[DFT-r2SCAN] G-phase Al16Ni7Sc6: 3d-projected local density of states at the Fermi level per eV per scandium atom = 1.18, 3d-projected local density of states at the Fermi level per eV per nickel atom = 0.41, 3p-projected local density of states at the Fermi level per eV per aluminum atom = 0.26
[DFT-r2SCAN] DyNa2S4Tm (space group P2/m, monoclinic): shortest Tm–S bond length = 2.71 Å, shortest Dy–S bond length = 2.74 Å, shortest Na–S bond length = 2.89 Å
[r2SCAN+rVV10] AlKSe2 (space group C2/c, monoclinic): DOS effective mass m_d* of the conduction band = 0.28 m_e, N_c at room temperature = 3.6e+18 per cm³, energy offset of the second conduction band from the first = 0.46 eV, hole mass = 1.4 m_e, valence-band density-of-states effective mass = 2.3 m_e, effective valence band density of states (300 K) = 8.8e+19 per cm³
[DFT-r2SCAN] IrSc2 (space group Fd-3m, cubic): 3d-projected electron count per Sc site in the occupied bands = 1.8, occupied Sc 3d band centre relative to E_F = -1.80 eV, 5d-projected electron count per Ir site in the occupied bands = 8.2, occupied Ir 5d band centre relative to E_F = -2.70 eV
[r2SCAN+U] TlBa2PrCu2O7 (space group P4/mmm): V_zz(Cu) = -7.53 ×10²¹ V/m², η of the EFG at Cu = 0.00, magnitude of the Cu quadrupole coupling constant = 40.0 MHz, highest nuclear quadrupole resonance frequency of copper = 20.0 MHz
[DFT-r2SCAN] Mg3PdPt2In3 (space group P-62m): interband imaginary permittivity ε″ at 0.5 eV = 69, interband imaginary permittivity ε″ at 0.75 eV = 45, interband imaginary permittivity ε″ at 1 eV = 45, interband imaginary permittivity ε″ at 1.25 eV = 44, interband imaginary permittivity ε″ at 1.5 eV = 29, interband imaginary permittivity ε″ at 2 eV = 15
[DFT-r2SCAN] Al2Ir2Mn2TaV (space group P-4m2, tetragonal): interband imaginary permittivity ε″ at 0.5 eV = 0.55, interband imaginary permittivity ε″ at 0.75 eV = 0.77, interband imaginary permittivity ε″ at 1 eV = 2.5, interband imaginary permittivity ε″ at 1.25 eV = 8.5, interband imaginary permittivity ε″ at 1.5 eV = 18, interband imaginary permittivity ε″ at 2 eV = 37
[r2SCAN+rVV10] KLiThS3 (space group Cmcm): volume = 25.2 A^3/atom
[DFT-r2SCAN] AuPd5Y6 (space group Immm, orthorhombic): 44 component of the elastic stiffness tensor in Voigt notation = 31.4 GPa, 55 component of the elastic stiffness tensor in Voigt notation = 36.0 GPa, 66 component of the elastic stiffness tensor in Voigt notation = 31.0 GPa
[DFT-r2SCAN] Ti6RhAu (space group Pm-3): ρ_calc = 7.54 g cm⁻³
[r2SCAN+rVV10] Sr2AgSb (space group Fm-3m): modulus of elasticity in shear = 25.4 GPa, modulus of elasticity in tension = 62.5 GPa, lateral contraction ratio ν = 0.23, ρ_calc = 5.49 g cm⁻³, hydrostatic bulk modulus = 38.3 GPa, universal elastic anisotropy index = 0.09
[DFT-r2SCAN] Pd2Pt3V3 (space group Immm, orthorhombic): shortest V–Pd bond length = 2.67 Å, shortest V–Pt bond length = 2.68 Å